Calculated properties

* nitrogen vacancy (V_N) in the vicinity of the SiO2/GaN(1-100) interface, 4.4 Å into the GaN from interface 1, at a site bonded to 4 Ga: hybrid DFT (HSE06) (remark: one site in one model; this method missed its lab check) vertical level above valence band of GaN (charge 0 to -1) 3.78 eV, relaxation energy after the vertical transition (charge 0 to -1) 0.70 eV, vertical level above valence band of GaN (charge -1 to 0) 2.33 eV, relaxation energy after the vertical transition (charge -1 to 0) 0.76 eV, mass-weighted displacement ΔQ between the charge states (0/-1) 3.1 amu^½ Å
* near-interface Si dangling bond with three Si back-bonds at Al2O3/Si(001), 0.5 Å into the Si from interface 2, the lower (001) face of Si against Al2O3, total charge 0, reaction: Si-H + H2O → Si-OH + H2: HISS (remark: one path at one site in one model; the reactants have a lower arrangement; not checked against measurements) energy of the initial state relative to the neutral passivated site alone and H2O in the gas -0.25 eV
* orthorhombic perovskite lead(II) zirconate [Pbam, orthorhombic], interstitial N, in the growth that favours it most, with chemical potentials relative to the elements of -1.03 eV for N: r²SCAN with HSE06 band edges (remark: a lower state may be missing; an unsure finite-size correction; not checked against measurements) formation energy with Fermi level at valence band top (charge +5) -0.44 eV
* SiO2(101) (α-cristobalite, 4.9 single silanols/nm²), band of the symmetric C-H stretch of CH3 bonded to O (2 modes per cell) at the reacting site after the step O-Hf(OMe)3* → O-HfH(OMe)2* + H2C=O (earlier: Hf(OMe)4 monomer binds at O-H and loses OMe as MeOH), 1.6 nm² cell: rev-vdW-DF2 (remark: not checked against measurements; the product may have lower forms) infrared intensity (per cell, field normal to the surface) 18 km/mol
* amorphous Ga-Zn oxide (Ga:Zn = 2:1), O atom (bonded to 2 Ga and 1 Zn; 3.70 Å from the defect) at an O vacancy (charge 0; the missing O was bonded to 3 Ga; nearest metals Ga at 1.6 Å, Ga at 1.7 Å, Zn at 3.4 Å, Zn at 3.4 Å and Ga at 3.5 Å): HSE06 on r²SCAN geometries (remark: such values missed their lab check; a learned potential made the glass; includes a lasting rearrangement of the glass) quadrupole coupling C_Q of ¹⁷O 6.13 MHz
* amorphous In-Ga oxide (In:Ga = 2:1), O atom (bonded to 3 In and 1 Ga; 2.57 Å from the defect) at an O vacancy (charge 0; the missing O was bonded to 2 In and 1 Ga; nearest metals Ga at 1.5 Å, In at 1.9 Å, In at 2.4 Å, In at 3.2 Å and Ga at 3.3 Å): HSE06 on r²SCAN geometries (remark: such values missed their lab check; a learned potential made the glass; the sign means little, as η is near 1) quadrupole coupling C_Q of ¹⁷O 1.86 MHz
* a-HfO2/a-SiO2 stack, O atom (bonded to 3 Hf at 1.92 to 2.13 Å; 3.9 Å from the defect's centre; 3.2 Å into the amorphous HfO2 from the other interface) at an O vacancy (charge +2; 5.5 Å into the amorphous HfO2 from the interface) in a stack: r²SCAN ΔSCF on HSE06 geometries (remark: atoms' shifts narrowly missed their lab check; one small model of the interface) core-level O 1s binding-energy shift (relative to the mean line inside the amorphous HfO2 without the defect) 0.32 eV
* amorphous ternary oxide containing gallium and zinc in a mole ratio of 5 to 1, Zn atom (bonded to 6 O at 1.93 to 2.41 Å), defect-free, quenched sample 3: DFT (r2SCAN) (remark: such values missed their lab check; a learned potential made the glass) quadrupole coupling C_Q of ⁶⁷Zn -22.3 MHz, field-gradient asymmetry η 0.69
* hydrolysis of the Si–O bond in the SiO2 cluster model Si(OH)2F-OSiH3 by H2O in aqueous solution, 4 further explicit waters, in pure water, associative path: PBE0-D3(BJ)/SMD//B3LYP-D4 (remark: this method missed its lab check; in ωB97M-V/SMD it lies below a neighboring minimum, so is no barrier from that side) Gibbs energy of the second transition state relative to the separated reactants (H transfer, 25 °C) 37.6 kJ/mol
* second intermediate in the aqueous cleavage of the Si-N bond of Si(NHSiH3)2(NH2)-NHSiH3 (a cluster model of silicon nitride) by HF2⁻ with NH4⁺, 3 further explicit waters, etchant at 1 mol/L, its parts already together, associative path; at this point: adduct: ωB97M-V/SMD//B3LYP-D4 Si-N Wiberg bond order (bond to the leaving group) 0.56, intrinsic atomic orbital charge on the central Si 1.75 e, intrinsic atomic orbital charge on the leaving N -0.99 e, Si-F Wiberg bond order (new bond) 0.45
* a free-standing (111) film of 6 cation layers cut from polar orthorhombic (Pca21) ZrO2, polar axis c, with 1 × (OH⁻ added on the positive face and H⁺ added on the negative face), doped with 2 N for O and 1 O vacancy per 46 Å² cell, dopants in the middle layers: PBEsol on r²SCAN+rVV10 geometries (remark: not checked against measurements; the doped film is only metastable; sensitive to the arrangement of H; its sign can depend on which middle layer the dopants took) change on doping in the vacuum-level step (polarization's positive face minus polarization's negative face) 0.16 eV
* the aqueous equilibrium [Cd(C2H3O2)(H2O)6]⁺ + C2H3O2⁻ ⇌ [Cd(C2H3O2)2(H2O)3] + 3 H2O, ligand, in any protonation state: acetate: LC-ωPBE-D3(BJ)/SMD//B3LYP-D4 with no outer waters (remark: the same calculation in ωB97M-V/SMD missed its lab check; the method's mean absolute error on like measurements is 10.4 log units) log10 of the binding constant at 25 °C 10.5
* O vacancy with added S near the amorphous Al2O3/amorphous InGaZnO4 interface, 0.7 Å into the amorphous InGaZnO4 from interface 2: HISS (remark: one site in one model; a lower structure may be missing; the passivant doesn't stay bonded at the defect; includes a wider rearrangement of the stack; an unsure charge correction; its depth differs with its charge; not checked against measurements) passivation reaction energy (negative if exothermic) exchanging atoms with orthorhombic S8 (Fermi level at mid-gap of amorphous InGaZnO4) -5.09 eV, passivation reaction energy (negative if exothermic) from H2S, releasing H2 (Fermi level at mid-gap of amorphous InGaZnO4) -4.60 eV
* the gas-phase dissociative ionization e⁻ + LaCl2(OtBu) → LaCl2 + OtBu⁺ (rearranged) + 2 e⁻: PBE0-D3(BJ)//ωB97X-D3(BJ) (remark: not checked against measurements) thermochemical threshold energy at 0 K 10.81 eV
* rock-salt zirconium(III) nitride [Fm-3m, cubic], vacancy–Ge complex (Vac_Zr–Ge_Zr), in the lowest form on its migration path: RPBE (remark: a rival form or path lies close; not checked against measurements) relaxation volume -1.4 Å³
* VSi2 (vanadium disilicide) [P6222, hexagonal], C40 structure, in shear on (11-21) along [-12-1-3], other stresses relaxed: DFT (r2SCAN) strain normal to the plane (at 21% shear strain) 3.0 %, strain normal to the plane (at 22.8% shear strain) 3.5 %, strain normal to the plane (at 24.5% shear strain) 4.2 %
* reaction SiHCl3* → SiHCl2* + Cl* on Si-terminated PtSi(011) (axes b < a < c) precovered with 15.8 Si per nm², 1.58 nm² cell: harmonic transition-state theory on rev-vdW-DF2 (remark: this method missed its lab check on clean surfaces' barriers; the search may have missed a lower arrangement of the layer; the saddle is mainly another motion than the bond's breaking) log10 of the forward rate constant in s⁻¹ (200 °C) 7.2, log10 of the forward rate constant in s⁻¹ (300 °C) 8.1, log10 of the forward rate constant in s⁻¹ (400 °C) 8.7, log10 of the reaction probability per collision from the gas (300 °C) -4.3
* amorphous mixed oxide of indium, gallium and zinc in the atomic proportions 3:2:1, O atom (bonded to 1 In, 1 Ga and 2 Zn; 2.70 Å from the defect) at an O vacancy (charge +2; the missing O was bonded to 1 In, 2 Ga and 1 Zn; nearest metals In at 2.3 Å, Ga at 2.3 Å, Ga at 2.4 Å, Zn at 2.9 Å and Ga at 3.0 Å): HSE06 on r²SCAN geometries (remark: such values missed their lab check; a learned potential made the glass) quadrupole coupling C_Q of ¹⁷O 2.78 MHz
* HCN adsorbate on Al/Cu-terminated θ-phase CuAl2(101): detailed balance with unit sticking on optB88-vdW//rev-vdW-DF2 (remark: the same calculation in rev-vdW-DF2 missed its lab check on binding energies) log10 of the desorption rate constant in s⁻¹ (200 °C) 1.4, log10 of the desorption rate constant in s⁻¹ (300 °C) 4.1, log10 of the desorption rate constant in s⁻¹ (400 °C) 6.0
* the reaction Rh(acac)3* → Rh(acac)2* + acac* on Rh(111) precovered with 11.4 Al per nm², 1.57 nm² cell, acac: acetylacetonate: r²SCAN+rVV10//rev-vdW-DF2 (remark: the same calculation in rev-vdW-DF2 missed its lab check on clean surfaces' barriers; the layer has a lower arrangement that the search missed; the barrier may be far too high, as the path may not begin at the reactant's lowest pose; the search may have missed a lower arrangement of the layer; the path may rise further; only an estimate, as no saddle converged; the slab's lower magnetic state isn't used; further bonds break past the saddle) energy of the transition state relative to the gas-phase reactant -0.47 eV
* Co(Me-amd)2 adsorbed on Co/Si-terminated CoSi2(110), Me-amd: N,N'-dimethylacetamidinate: detailed balance with unit sticking on r²SCAN+rVV10//rev-vdW-DF2 (remark: the same calculation in rev-vdW-DF2 missed its lab check on binding energies; may be bound too weakly, as this method favours another spin) log10 of the desorption rate constant in s⁻¹ (200 °C) -14.6, log10 of the desorption rate constant in s⁻¹ (300 °C) -7.7, log10 of the desorption rate constant in s⁻¹ (400 °C) -2.9
* Re (rhenium) [P63/mmc, hexagonal], free-standing wire, 1.25 nm across and running along [0001],, 37 atoms per repeat: PBEsol + non-self-consistent spin-orbit coupling on rescaled r²SCAN geometries density of states at the Fermi level 0.842 states/(eV atom)
* Cl diffusion along the Σ17 (410)[001] symmetric tilt grain boundary in fcc Cu: DFT (r2SCAN) (remark: this method missed its lab check) segregation energy from its most stable site in bulk Cu (negative if bound) -1.62 eV
* SiC (carborundum) [P63mc, hexagonal], cleavage along a (0001) plane decorated with H interstitials, 4H polytype, 6.1 H per nm² or 1 per 2 primitive cells of the plane, neutral cell, cut between atomic planes 1.89 Å apart, with Si outermost on one side and C on the other: DFT (r2SCAN) (remark: not checked against measurements; may depend on the slab's thickness) change in the relaxed work of separation per H atom (its segregation energy from the crystal to the new surface, negative if it embrittles) -4.91 eV, relative change in the relaxed work of separation (from the pure crystal's) -68.6 %, relaxed work of separation (both faces together) 2.20 J/m²
* amorphous ternary oxide containing gallium and zinc in a mole ratio of 1 to 5, O atom (bonded to 2 Ga and 1 Zn; 3.00 Å from the defect) at an O vacancy with one H 2.3 Å away (charge -1; as H on metal; the missing O was bonded to 2 Ga and 1 Zn; the metals nearest to the vacant site are Ga at 1.6 Å, Ga at 1.8 Å, Zn at 2.5 Å, Zn at 2.9 Å and Zn at 3.3 Å): LAK on r²SCAN geometries (remark: such values missed their lab check; a learned potential made the glass; metals trap two of the electrons, and in HSE06 such forms are almost never as stable as charge +1) quadrupole coupling C_Q of ¹⁷O -3.37 MHz
* gas-phase protolysis Pt(CH3)(NH2)2Cp + NH3 → Pt(NH2)3Cp + CH4: ωB97X-D3(BJ) (remark: a ground state's spin is unsure) reaction entropy at 298 K and 1 bar -18.3 J/(mol K), zero-point contribution to the reaction enthalpy 0.1 kJ/mol
* the reaction HfHCl2* → HfHCl* + Cl* on Hf/N-terminated HfN(100): harmonic transition-state theory on rev-vdW-DF2 (remark: this method missed its lab check on barriers) log10 of the forward rate constant in s⁻¹ (200 °C) 5.0, log10 of the forward rate constant in s⁻¹ (300 °C) 6.3, log10 of the forward rate constant in s⁻¹ (400 °C) 7.3, log10 of the backward rate constant in s⁻¹ (300 °C, per site at unit coverages) 8.6
* gas-phase reaction Hf(SiH3)(OMe)3 → Hf(OMe)3 + SiH3: a collision-limit estimate on CCSD(T)//PBE0-D3(BJ) (remark: not checked against measurements) log10 of an upper bound on the high-pressure rate constant in s⁻¹ (200 °C) -12.0, log10 of an upper bound on the high-pressure rate constant in s⁻¹ (300 °C) -6.6, log10 of an upper bound on the high-pressure rate constant in s⁻¹ (400 °C) -2.9
* monoclinic HfO2 [P21/c], Al on Hf's site next to W on Hf's site, charge -2, spin 3/2, about C1 symmetry, nucleus: O with 3 Hf at 2.07 to 2.12 Å, 2.8 Å from the atom with the most spin: hybrid DFT (HSE06) isotropic ¹⁷O hyperfine coupling a -11.4 MHz, axial ¹⁷O hyperfine coupling b (A∥ = a + 2b) -1.61 MHz, quadrupole coupling eQVzz/h of ¹⁷O 1.97 MHz, field-gradient asymmetry η 0.41, net spin on the atom (in its Voronoi cell) 0.051 electrons, net s spin on the atom (in its PAW sphere) 0.004 electrons
* SiH2I on Ni/Si-terminated NiSi(111) with preadsorbed acac (1.9 nm⁻²), 1.54 nm² cell, acac: acetylacetonate: optB88-vdW//rev-vdW-DF2 (remark: the same calculation in rev-vdW-DF2 missed its lab check on clean surfaces; the clean surface's cell may differ in width) change in adsorption energy from the clean surface (positive if weaker) 0.26 eV
* Si dangling-bond trap with three C back-bonds near the nitridated SiO2/4H-SiC interface on the polar faces, 0.7 Å into the 4H-SiC from interface 1, the Si face, (0001), of 4H-SiC against nitrided SiO2, total charge 0, reaction: Si-H + HF → Si-F + H2: HISS + transition-state theory with a kT/h prefactor (remark: one path at one site in one model; not checked against measurements) log10 of the zero-point-corrected forward rate per second (at 125 °C) -9.2, log10 of the zero-point-corrected forward rate per second (at 400 °C) 0.0
* sinoite (disilicon dinitride oxide), P–B complex (P_Si–B_Si), in its lowest form at each charge: DD-r²SCAN (remark: the supercell may bias an open shell's anisotropy; not checked against measurements) slope of the formation energy with tensile biaxial strain in the (001) plane (charge +1, Fermi level at the valence band top) 295 meV/%, slope of the formation energy with tensile strain under uniaxial stress along [100] (charge +1, Fermi level at the valence band top) 134 meV/%